According to LDA on r2SCAN+rVV10 geometries, an orthorhombic (Pca2_1) Hf₀.₅Zr₀.₅O₂(001) ferroelectric capacitor with W(110) electrodes at zero bias (8 cation planes thick, ordered alloy, bcc W strained to fit the film, abrupt single-domain model, polarization counted from cubic fluorite, polarized from bottom to top, with one O moved from the film's outermost layer into the electrode at the top interface, one per 79 Å², neutral cell) (remark: not checked against measurements; an unfinished lab check has two electrodes in the wrong order) has an energy to transfer that O atom into the electrode of 2.88 eV.

According to RPBE on r2SCAN+rVV10 geometries, an orthorhombic (Pca2_1) Hf₀.₅Zr₀.₅O₂(001) ferroelectric capacitor with Rh(110) electrodes at zero bias (8 cation planes thick, ordered alloy, fcc Rh strained to fit the film, abrupt single-domain model, polarization counted from cubic fluorite, polarized from bottom to top, with one O moved from the film's outermost layer into the electrode at the bottom interface, one per 79 Å², neutral cell) (remark: not checked against measurements; the moved atom left the layer that it was put in; an unfinished lab check has two electrodes in the wrong order) has an energy to transfer that O atom into the electrode of 2.22 eV.

At the r2SCAN+rVV10 level, a shorted capacitor of polar (Pca21) Hf0.5Zr0.5O2 (001) between O-ended RuO2(100) electrodes (8 cation planes thick, ordered alloy, rutile RuO2 strained to fit the film, abrupt single-domain model, polarization counted from cubic fluorite, polarized from bottom to top, with one O moved from the film's outermost layer into the electrode at the bottom interface, one per 79 Å², neutral cell) (remark: not checked against measurements; includes a change in the film far from the defect; an unfinished lab check has two electrodes in the wrong order; the film became distorted at an interface) shows an energy to transfer that O atom into the electrode of 3.91 eV.

According to RPBE on r2SCAN+rVV10 geometries, an orthorhombic (Pca2_1) Hf₀.₅Zr₀.₅O₂(001) ferroelectric capacitor with Ir(110) electrodes at zero bias (8 cation planes thick, ordered alloy, fcc Ir strained to fit the film, abrupt single-domain model, polarization counted from cubic fluorite, polarized from bottom to top, with one O moved from the film's outermost layer into the electrode at the bottom interface, one per 79 Å², neutral cell) (remark: not checked against measurements; an unfinished lab check has two electrodes in the wrong order) has an energy to transfer that O atom into the electrode of 4.56 eV.